crystal & space group & system & method & remark & result \\
\hline
Mg₂Zn₃Se₂Te₃(112̄0) surface & No. 160 & 4.3 Å film & r²SCAN & - & electron affinity 3.0 eV \\
NbCrPt6 & P4/mmm & Mo substituting for Cr, 1 in 4 & r²SCAN & - & density of states within about 0.4 eV of the Fermi level 0.673 states/eV per atom; spin polarisation near the Fermi level 47.79 %; net spin moment of the cell 13.51 μB; largest spin moment on one atom 3.736 μB \\
Sc2ZrPd & P4/mmm & (110) surface, 11.6 Å film & r2SCAN+SOC & - & work function 3.5 eV \\
Ni₂Al₂Se₅ & No. 164 & atomically thin sheet, 2 layers & r2SCAN+rVV10 & not the ground state; doubtful & mean distance to the nearest neighbour 2.395 Å; height between the outermost atoms 27.51 Å; mean spacing of the layers 15.45 Å \\
Y3AgZn2 & P4/mmm & (110) surface, 7.5 Å film & HSE & - & density of states within about 0.2 eV of the Fermi level 0.805 states/eV per atom \\
HfVGe(100) surface & No. 129 & 7.3 Å film & r2SCAN+SOC & - & density of states within about 0.2 eV of the Fermi level 0.874 states/eV per atom \\
ZrTi4 & I4/m & (101) surface, 10.5 Å film & optB88-vdW & - & calculated band gap 0.0 eV \\
Ag₂Cu₄AsPS₈ & No. 6 & - & HSE & - & energy of formation -0.3 eV per atom \\